DFT results

According to HSE06, the (0 0 1) facet of Ag₂HgSnS₄ in I4̄2m, tetragonal (terminated by a half-occupied layer of Ag, with 2 S beneath, from the bulk band edges) has an ionization energy of 5.72 eV.
According to r2SCAN, a neutral Mg vacancy in CaMg2N2 in P-3m1 (Mg-rich) has an unrelaxed defect formation energy of 5.56 eV and a ΔM_tot of 1.8 μ_B.